{"formula": "RuNiSi₄ (ruthenium nickel silicide)", "sg": "R-3m", "xc": "PET-OMat-S (machine-learned potential)", "shear modulus (VRH average) [GPa]": 31.96, "Young's modulus (Voigt–Reuss–Hill average) [GPa]": 89.52, "single-crystal elastic constant C11 [GPa]": 185.3, "single-crystal elastic constant C12 [GPa]": 132.1, "single-crystal elastic constant C13 [GPa]": 123.9, "single-crystal elastic constant C33 [GPa]": 226.5}